Relaxed structures from a DFT study of interstitial C near the interface of Al2O3 on 4H-SiC(0001)

They can include metastable forms and reference structures, such as a clean host or a free molecule. Learned potentials proposed many of the starting structures, and made any amorphous part.

A periodic cell (Al100C151H8O162Si150, charge -2), relaxed in HSE06:
571
Lattice="10.6706 11.0892 0 -11.5242 11.0892 0 0.2194 0.2714 24.2736" pbc="T T T"
C -3.36 11.878 0.142
C 7.735 11.883 0.123
C -0.785 3.08 0.233
C -3.799 3.739 0.216
C -4.625 6.648 0.231
C 0.418 8.203 0.224
C -5.525 9.619 0.2
C 5.571 9.625 0.182
C -1.212 14.161 0.214
C -4.219 14.834 0.224
C -7.252 15.524 0.189
C 3.84 15.524 0.182
C -5.052 17.744 0.234
C -0.003 19.297 0.197
C -2.857 20.001 0.248
C 0.041 0.095 0.273
C -7.687 7.514 0.274
C 3.414 7.516 0.277
C -2.439 8.901 0.268
C -8.529 10.486 0.258
C 2.572 10.475 0.285
C -0.386 11.165 0.303
C -6.357 12.601 0.326
C 4.73 12.6 0.322
C 2.203 2.34 0.372
C 1.276 5.236 0.383
C -1.65 5.972 0.438
C 1.775 13.419 0.377
C 0.846 16.317 0.354
C -2.078 17.062 0.427
Si -2.504 2.515 0.794
Si -6.373 6.188 0.767
Si 4.726 6.187 0.771
Si -4.219 8.392 0.806
Si 6.882 8.399 0.791
Si -5.051 11.346 0.818
Si 6.045 11.348 0.805
Si -2.93 13.602 0.798
Si -5.926 14.353 0.85
Si 5.166 14.352 0.845
Si 0.45 1.837 0.883
Si -3.379 5.441 0.907
Si 1.689 7.013 0.877
Si -7.196 9.208 0.899
Si 3.909 9.204 0.908
Si -10.238 9.9 0.871
Si 0.86 9.889 0.901
Si -2.113 10.67 0.872
Si 8.989 10.678 0.85
Si 0.017 12.919 0.882
Si -3.805 16.534 0.909
Si 1.258 18.098 0.857
Si 2.626 4.052 1.008
Si -1.199 7.692 1.002
Si -8.046 12.16 0.978
Si 3.048 12.154 0.993
Si 2.192 15.138 1.001
Si -0.833 15.819 1.045
Si -1.621 18.785 0.979
Si -0.403 4.735 1.064
C -2.506 2.511 2.723
C -6.373 6.217 2.705
C 4.728 6.217 2.71
C -4.201 8.426 2.725
C 6.899 8.43 2.712
C 9.015 10.658 2.749
C -5.063 11.373 2.737
C 6.033 11.376 2.723
C -2.932 13.598 2.733
C 5.164 14.349 2.748
C 0.485 1.794 2.777
C -3.375 5.46 2.792
C 1.744 6.959 2.784
C -7.219 9.196 2.776
C 3.882 9.195 2.782
C -10.193 9.917 2.766
C 0.906 9.912 2.791
C -2.085 10.652 2.77
C -8.059 12.138 2.825
C 3.034 12.136 2.834
C 0.052 12.877 2.78
C -5.928 14.347 2.756
C 2.177 15.104 2.846
C -3.8 16.55 2.794
C 1.31 18.045 2.766
C -1.651 18.785 2.836
C 2.611 4.017 2.853
C -0.387 4.732 2.893
C -1.225 7.695 2.856
C -0.816 15.816 2.879
Si -1.234 1.291 3.387
Si -2.109 4.223 3.431
Si -5.089 4.986 3.384
Si 3.042 5.75 3.422
Si -2.945 7.191 3.415
Si -5.921 7.938 3.36
Si 5.18 7.938 3.36
Si -8.922 8.68 3.402
Si 2.181 8.68 3.423
Si -0.806 9.427 3.433
Si -3.789 10.148 3.391
Si 7.31 10.152 3.373
Si -6.763 10.899 3.414
Si 4.337 10.9 3.414
Si -9.774 11.635 3.412
Si 1.318 11.633 3.427
Si -1.665 12.376 3.405
Si -4.64 13.105 3.373
Si 6.457 13.106 3.359
Si -7.618 13.866 3.436
Si 3.475 13.867 3.431
Si -2.537 15.31 3.434
Si -5.514 16.074 3.391
Si 2.608 16.838 3.409
Si -3.371 18.282 3.405
Si -1.232 20.519 3.409
Si 0.905 3.5 3.462
Si 0.055 6.469 3.471
Si 0.471 14.584 3.46
Si -0.377 17.553 3.454
C 0.912 3.493 5.333
C -2.093 4.229 5.312
C 3.045 5.727 5.313
C 0.059 6.459 5.344
C -2.94 7.194 5.305
C -5.921 7.933 5.27
C 5.177 7.933 5.269
C 2.189 8.673 5.315
C -0.801 9.421 5.32
C -3.788 10.145 5.292
C 7.309 10.147 5.272
C -6.773 10.888 5.3
C 4.325 10.894 5.296
C -9.765 11.626 5.299
C 1.325 11.626 5.314
C -1.661 12.369 5.308
C 9.442 12.373 5.284
C -4.646 13.101 5.282
C 6.451 13.105 5.262
C -7.623 13.848 5.316
C 3.467 13.851 5.308
C 0.477 14.576 5.335
C -2.523 15.315 5.319
C -5.508 16.069 5.289
C 5.589 16.071 5.279
C 2.612 16.815 5.299
C -0.374 17.541 5.329
C -3.369 18.282 5.296
C 1.758 19.758 5.295
C -1.227 20.511 5.296
Si 0.48 1.765 5.928
Si 2.623 3.995 5.938
Si -0.38 4.727 5.941
Si -3.371 5.468 5.919
Si 4.752 6.215 5.93
Si -1.232 7.693 5.944
Si -4.217 8.424 5.928
Si 6.878 8.426 5.917
Si -7.201 9.161 5.918
Si 3.902 9.167 5.925
Si 0.907 9.9 5.949
Si -2.086 10.642 5.944
Si 9.012 10.648 5.91
Si -5.068 11.375 5.923
Si 6.033 11.381 5.905
Si -8.055 12.119 5.925
Si 3.038 12.122 5.924
Si -2.95 13.593 5.938
Si 8.151 13.593 5.912
Si -5.914 14.342 5.926
Si 5.179 14.343 5.905
Si 2.187 15.084 5.931
Si -0.81 15.811 5.944
Si -3.8 16.557 5.926
Si 4.319 17.302 5.916
Si 1.333 18.036 5.936
Si -1.661 18.782 5.921
Si 0.481 20.989 5.924
Si 1.768 6.949 5.958
Si 0.045 12.85 5.95
C 0.488 1.755 7.805
C 2.627 3.981 7.817
C -0.377 4.718 7.813
C -3.359 5.467 7.795
C 4.759 6.21 7.817
C 1.777 6.931 7.838
C -1.227 7.687 7.82
C -4.213 8.417 7.818
C 6.88 8.424 7.801
C -7.204 9.154 7.81
C 3.907 9.171 7.811
C 0.913 9.883 7.832
C -2.085 10.633 7.835
C 9.014 10.644 7.792
C -5.077 11.364 7.807
C 6.028 11.378 7.783
C -8.054 12.112 7.805
C 3.037 12.12 7.8
C 0.049 12.84 7.834
C -2.956 13.59 7.825
C 8.149 13.588 7.791
C -5.912 14.341 7.811
C 5.18 14.341 7.783
C 2.186 15.075 7.81
C -0.808 15.804 7.824
C -3.788 16.557 7.806
C 4.321 17.295 7.799
C 1.334 18.02 7.814
C -1.656 18.778 7.794
C 0.487 20.973 7.805
Si -0.81 2.982 8.412
Si -4.638 6.688 8.44
Si -8.482 10.391 8.447
Si 7.721 11.863 8.428
Si -6.345 12.612 8.434
Si 4.752 12.613 8.412
Si -9.325 13.344 8.441
Si 1.762 13.35 8.445
Si 6.881 14.839 8.423
Si 3.898 15.566 8.425
Si -2.085 17.059 8.437
Si 3.038 18.518 8.445
Si 0.051 19.245 8.44
Si -2.938 20.008 8.432
Si -0.794 22.203 8.426
Si 1.335 5.195 8.451
Si -1.653 5.967 8.452
Si 3.491 7.453 8.461
Si 0.482 8.149 8.474
Si -2.505 8.901 8.487
Si -5.497 9.634 8.464
Si 5.615 9.663 8.459
Si 2.621 10.397 8.457
Si -0.367 11.104 8.476
Si -3.383 11.858 8.454
Si -1.245 14.071 8.45
Si -4.217 14.849 8.472
Si -7.19 15.571 8.452
Si 0.903 16.296 8.451
Si -5.055 17.786 8.458
C -0.823 2.954 10.275
C 1.33 5.158 10.341
C -1.647 5.967 10.316
C -4.635 6.668 10.314
C 3.51 7.468 10.349
C -8.485 10.392 10.347
C 2.629 10.416 10.341
C -3.411 11.85 10.338
C 7.709 11.857 10.32
C -6.348 12.617 10.305
C 4.748 12.625 10.275
C -9.319 13.336 10.343
C 1.761 13.36 10.344
C -1.263 14.055 10.331
C 6.879 14.84 10.315
C -7.191 15.564 10.346
C 3.893 15.558 10.312
C 0.899 16.277 10.349
C -2.067 17.074 10.302
C -5.039 17.782 10.343
C 3.026 18.503 10.336
C 0.062 19.224 10.327
C -2.932 20.015 10.305
C -0.784 22.182 10.306
C 0.511 8.109 10.356
C -2.507 8.899 10.389
C -5.511 9.608 10.366
C 5.634 9.675 10.351
C -0.355 11.074 10.375
C -4.217 14.871 10.39
Si 0.477 1.742 10.881
Si 2.632 3.965 10.945
Si -0.423 4.684 10.924
Si 4.78 6.215 10.947
Si 1.82 6.871 10.902
Si -2.107 10.638 10.946
Si 9.013 10.642 10.904
Si 3.056 12.147 10.937
Si 0.048 12.831 10.919
Si -2.988 13.575 10.917
Si 8.133 13.576 10.858
Si 5.178 14.335 10.908
Si 2.192 15.08 10.939
Si -0.834 15.804 10.935
Si 4.334 17.28 10.924
Si -1.658 18.793 10.948
Si 0.483 20.936 10.94
Si -3.334 5.468 10.962
Si -4.218 8.37 11.006
Si 6.894 8.421 10.985
Si -7.228 9.127 10.955
Si 3.938 9.219 11.006
Si 0.964 9.815 10.985
Si -5.127 11.344 10.975
Si 5.996 11.407 10.991
Si -8.034 12.12 10.954
Si -5.918 14.328 10.98
Si -3.727 16.614 11.034
Si 1.328 17.984 10.965
Si -1.204 7.673 11.089
H 0.488 1.718 12.355
H 4.774 6.181 12.437
H 0.069 12.829 12.396
H 4.308 17.257 12.412
O -0.624 4.53 12.489
O 2.029 6.702 12.521
O 9.108 10.722 12.533
O 7.986 13.548 12.517
O -0.935 15.802 12.515
O 2.769 3.94 12.618
O -3.253 5.49 12.607
O -4.202 8.166 12.605
O 6.957 8.277 12.578
O -7.395 9.196 12.606
O 4.022 9.474 12.593
O 1.102 9.564 12.587
O -2.157 10.81 12.574
O -5.378 11.324 12.585
O 5.817 11.623 12.633
O -7.914 12.174 12.628
O 3.177 12.304 12.592
O -3.134 13.534 12.571
O -5.967 14.226 12.642
O 5.14 14.28 12.57
O 2.335 15.121 12.616
O 1.42 17.937 12.626
O -1.753 18.967 12.599
O 0.455 20.702 12.578
O -3.473 16.767 12.671
C -1.28 7.799 12.98
Al -3.091 7.107 13.471
Al -6.861 10.766 13.466
Al 3.548 13.98 13.54
Al -1.91 3.927 13.568
Al 4.193 10.966 13.556
Al -3.367 18.552 13.557
O -0.143 7.091 13.67
Al 1.374 8.131 13.668
Al -2.053 12.318 13.725
Al 6.417 13.29 13.655
Al -7.7 13.848 13.678
Al -2.21 15.362 13.654
Al 1.591 19.562 13.674
Al -1.248 20.481 13.692
Al 2.58 5.398 13.844
Al 9.191 12.042 13.789
Al -1.313 9.631 13.864
Al -4.692 13.514 13.859
Al 2.116 16.51 13.933
O -1.28 13.86 14.145
O -0.813 2.552 14.154
O 10.609 11.098 14.357
O -0.733 11.281 14.402
O -8.381 10.221 14.586
O 7.578 12.039 14.588
O -3.647 12.159 14.604
O 4.63 12.932 14.584
O 7.18 14.73 14.583
O -3.822 14.944 14.615
O -2.757 20.013 14.604
O 2.595 7.073 14.714
O 2.774 10.419 14.707
O -9.442 12.99 14.717
O -6.419 12.99 14.688
O 3.503 15.464 14.72
O 2.48 18.177 14.723
O 3.867 4.396 14.756
O 1.154 4.674 14.773
O 1.499 12.804 14.839
O 0.07 19.748 14.788
O -1.538 5.108 14.888
O 0.374 9.144 14.911
O -2.861 9.437 14.856
Al 1.013 11.04 14.897
Al -9.908 11.242 14.888
Al 0.661 2.954 15.01
O -5.877 10.257 14.99
O 0.815 15.682 14.967
Al -0.047 5.968 15.051
Al 0.208 13.928 15.052
O -1.778 16.455 15.054
O -3.431 6.841 15.24
O 5.16 10.525 15.25
O -3.936 17.976 15.218
Al -4.133 10.631 15.303
Al -3.188 5.052 15.704
Al 6.721 11.187 15.808
Al -3.625 16.306 15.753
Al -7.204 9.626 16.041
Al -0.292 16.634 15.989
Al 3.739 9.636 16.051
Al 4.339 12.357 16.228
Al -3.361 19.498 16.198
Al -3.085 8.387 16.323
Al -6.601 12.535 16.375
Al -7.141 15.527 16.445
Al 4.033 15.457 16.399
O 0.682 6.872 16.468
Al 2.633 7.157 16.46
Al 2.463 18.271 16.483
O -10.433 10.844 16.599
O -0.637 13.553 16.64
Al -0.006 19.7 16.621
O -0.011 2.56 16.652
Al 0.279 8.674 16.677
O 0.535 10.824 16.71
O 0.622 17.976 16.689
O 4.411 7.991 16.79
O -8.752 8.932 16.805
O 5.838 15.483 16.764
O -5.342 15.607 16.805
O -6.546 8.011 16.86
O 2.192 8.882 16.865
O 7.394 10.007 16.903
O 6.011 12.5 16.877
O -3.941 9.973 16.973
O -7.491 11.128 16.989
O -5.071 12.663 17.096
O 3.672 13.826 17.091
O -1.811 19.508 17.132
O -1.492 8.534 17.155
O 3.49 11.093 17.161
O -7.487 13.913 17.157
O 2.864 16.62 17.248
O -2.13 5.075 17.261
O 3.116 5.572 17.27
O -2.665 16.217 17.32
Al 0.286 1.087 17.687
O -3.824 7.386 17.742
Al -0.228 12.168 17.662
Al 6.462 14.039 17.701
O -0.102 15.843 17.66
O -4.278 18.572 17.699
Al -1.001 3.646 17.786
Al -9.089 10.535 17.788
Al -4.659 14.189 17.77
Al -1.497 14.719 17.784
Al 1.87 10.51 17.88
Al 5.555 7.78 18.144
O 8.155 13.76 18.142
Al -2.405 6.457 18.331
Al -5.462 7.815 18.256
O -2.993 13.878 18.292
O -9.554 12.253 18.365
O 1.421 12.281 18.45
Al 1.461 16.308 18.383
Al -2.895 17.65 18.357
O 0.33 4.536 18.529
O 9.662 11.11 18.46
Al 1.919 5.196 18.575
O 0.512 9.081 18.642
O -1.49 11.261 18.576
Al 2.895 13.237 18.552
O 0.157 20.166 18.565
Al 7.087 10.267 18.676
Al -4.052 10.405 18.692
Al -8.163 13.278 18.656
O 5.493 9.475 18.862
Al -1.63 20.252 18.929
Al -1.274 9.144 18.983
O -5.575 9.483 18.987
O -0.362 2.266 19.132
O -0.806 13.647 19.19
O 2.001 14.698 19.183
O 2.57 3.623 19.345
O -8.409 10.022 19.317
O -1.323 7.302 19.427
O 2.61 10.057 19.395
Al 8.721 12.452 19.353
O -5.392 14.628 19.427
O 5.745 14.561 19.359
O -1.71 18.39 19.43
O -5.735 6.474 19.546
O 5.311 6.497 19.517
O 6.948 11.873 19.503
O -6.901 12.284 19.537
O 4.176 12.301 19.498
Al -2.393 12.592 19.452
O 8.177 9.309 19.622
O -2.966 9.373 19.625
O -2.938 5.493 19.742
Al -6.812 10.48 19.72
Al 4.259 10.475 19.651
O -4.165 11.95 19.654
O 1.277 17.55 19.676
O 1.746 6.542 19.761
O -3.418 16.686 19.768
Al 1.351 19.551 19.805
Al 0.967 3.043 19.948
Al -4.605 5.135 19.939
Al 1.753 8.467 19.863
Al -5.07 16.278 19.973
Al 0.655 13.919 20.08
Al -5.572 13.163 20.465
Al 5.475 13.161 20.461
O -7.725 8.161 20.606
O 3.4 8.229 20.612
Al -1.676 6.311 20.908
Al -2.105 17.43 20.917
O -0.921 9.736 20.984
O -10.034 12.566 21.019
O -1.313 20.859 20.962
Al -6.687 6.916 21.064
Al 4.394 6.945 21.064
O 1.093 12.473 21.092
O 0.658 4.213 21.223
O -1.903 12.308 21.245
O 9.149 12.268 21.183
O 0.263 15.263 21.168
Al -2.612 9.205 21.408
Al 8.528 9.224 21.404
O 4.504 10.383 21.436
Al 1.065 16.915 21.406
Al 0.064 0.367 21.466
Al 1.473 5.855 21.47
O -6.608 10.333 21.481
Al -0.381 11.384 21.513
O 0.936 20.195 21.502
O 1.352 9.096 21.558
O -7.099 13.674 21.642
O 3.987 13.675 21.617
O 2.984 16.586 21.618
O 3.408 5.529 21.651
O -0.109 6.872 21.75
O -2.843 7.41 21.693
O -0.505 17.953 21.732
O -3.242 18.527 21.737
O -4.643 5.154 21.779
O 6.754 13.432 21.795
O -4.317 13.464 21.831
O -5.071 16.28 21.807
O -5.389 7.884 21.886
O 5.717 7.904 21.863
O -1.864 4.705 22.029
Al 3.018 9.367 22.05
O -3.841 10.377 22.007
O 7.26 10.375 21.972
O -2.274 15.805 22.005
Al -8.091 9.352 22.053
Al 2.575 12.544 22.138
Al -8.586 12.593 22.099
Al 7.821 12.043 22.375
Al -3.28 12.054 22.397
Al -3.447 3.963 22.519
Al -0.04 8.555 22.545
Al -5.359 9.604 22.508
Al 5.738 9.623 22.479
Al -3.865 15.081 22.528
Al -0.444 19.656 22.505
Al -4.219 6.79 22.571
Al -7.589 15.179 22.62
Al 3.499 15.176 22.623
Al -4.644 17.911 22.578
Al -0.27 4.216 22.745
Al -0.684 15.296 22.711
O -8.381 11.001 23.036
O -7.591 8.07 23.141
O 3.522 8.086 23.144
O -1.769 9.12 23.144
O 2.754 10.979 23.063
O -11.168 11.476 23.134
O -2.163 20.263 23.128
O 2.592 2.853 23.199
O 1.198 5.291 23.25
O -0.065 11.37 23.167
O 2.184 13.909 23.2
O 0.789 16.346 23.215
H -6.167 12.869 23.507
H 4.922 12.866 23.503
H -1.372 6.293 23.624
H -1.808 17.375 23.613
